transition-state theory on RPBE with PBEsol's prefactor gives an adsorbed In monomer at a type-B step (triangular microfacet) on Pt(111) (remark: the same calculation in r2SCAN+rVV10 missed its lab check on barriers; the program warned about an electronic state) a hop frequency per pathway for crossing the descending step at 25 °C of 1.1e+09 s⁻¹, a hop frequency per pathway for crossing the descending step at 100 °C of 4.3e+09 s⁻¹, a hop frequency per pathway for crossing the descending step at 250 °C of 2.1e+10 s⁻¹ and a hop frequency per pathway for crossing the descending step at 400 °C of 5.1e+10 s⁻¹.
r²SCAN predicts that interstitial Ir (Ir(i)) diffusion in NiSi2 (nickel silicide) (Fm-3m) has a q_Bader(Ir) at the transition state of -1.92 e, a local magnetic moment on Ir in the transition state of 0 μB, a transition-state relaxation volume of 18.6 Å³, a minimum Ir-Si distance at the transition state of 2.24 Å and a minimum Ir-Ni distance at the transition state of 2.46 Å.